Crystal; Space group; Theory; Shear modulus [GPa]; Young's modulus [GPa]; experiment
ZrPbTl2Se4; C2/c; r2SCAN+rVV10; 24; 60; -
YB6; Pm-3m; r2SCAN+rVV10; 87; 224; Young's modulus 383 GPa
V2NiO6; C2/c; r2SCAN+U; 36; 92; -
ZrS3; P21/m; r2SCAN+rVV10; 26; 65; -
Mn2Fe(PO4)3; Pm; r2SCAN+U; 42; 102; -
Ga3Co2Mn; P-3m1; DFT-r2SCAN; 51; 138; -
CaNi4Sb2; I4/mcm; DFT-r2SCAN; 35; 95; -
Zr2GeTe; R3m; r2SCAN+rVV10; 61; 153; -